DFT results

crystal & space group & system & method & result \\
\hline
ScNbO4 & Pmn21 & (100) surface, 10.2 Å film & DFT (PBEsol) & ⟨d_NN⟩ 1.902 Å; distance between the top and bottom atomic planes of the slab 10.64 Å; minimum interatomic distance 1.717 Å \\
LuNi₄As₂ & P4₂/mnm, tetragonal & (001) facet, 7.4 Å film & DFT (PBEsol) & ⟨d_NN⟩ 2.385 Å; distance between the top and bottom atomic planes of the slab 5.931 Å; minimum interatomic distance 2.284 Å \\
InGaSb₂ & P3m1, trigonal & (112̄0) facet, 4.5 Å film & DFT (PBEsol) & ⟨d_NN⟩ 2.649 Å; distance between the top and bottom atomic planes of the slab 3.029 Å; minimum interatomic distance 2.605 Å \\
CdI2-type anhydrous magnesium chloride & - & isolated sheet, 4 layers & PBE+D3(BJ) & ⟨d_NN⟩ 2.501 Å; out-of-plane distance between the outermost atoms 20.29 Å; mean interlayer spacing ⟨d⟩ 5.842 Å \\
NiSe & P4/nmm & sheet, 3 layers & PBE+D3(BJ) & ⟨d_NN⟩ 2.354 Å; out-of-plane distance between the outermost atoms 13.36 Å; mean interlayer spacing ⟨d⟩ 5.163 Å \\
Nb₂AsP & Imm2, orthorhombic & (010) facet, 6.8 Å film & DFT (PBEsol) & ⟨d_NN⟩ 2.493 Å; distance between the top and bottom atomic planes of the slab 5.545 Å; minimum interatomic distance 2.450 Å \\
romarchite (tin(II) oxide) & - & isolated sheet, 3 layers & rev-vdW-DF2 & ⟨d_NN⟩ 2.245 Å; out-of-plane distance between the outermost atoms 12.16 Å; mean interlayer spacing ⟨d⟩ 4.905 Å \\
Zn₃STe₂ & I4̄m2, tetragonal & (100) facet, 6.3 Å film & DFT (PBE) & ⟨d_NN⟩ 2.478 Å; distance between the top and bottom atomic planes of the slab 4.747 Å; minimum interatomic distance 2.316 Å \\